Calculated properties

r2SCAN with HSE06 band edges run on largely disordered LaNb on a ZrO2 substrate, interfacial oxygen 4.5 nm⁻² (remark: a learned potential made the glass; doubtful) finished: hole barrier = 4.408 eV